The (110) surface of TaW4Ir5 in P4/mmm (7.8 Å film) was studied in r²SCAN+rVV10, where its surface energy equals 4.02 J/m².
Within r²SCAN+SOC, Au4 Sc1(001) surface in I4/m (6.0 Å film) is found to have a surface energy of 1.45 J/m².
Within LDA, Ca1 Pb2 Te3(010) surface in Immm (6.4 Å film) (remark: doubtful: it includes the strain energy of another functional's geometry) is found to have a surface energy of 0.27 J/m².
C1 Ga1 V2(112̄0) surface in R3̄m (5.8 Å film) was studied in BLYP (remark: doubtful: it includes the strain energy of another functional's geometry), where its surface energy equals 1.99 J/m².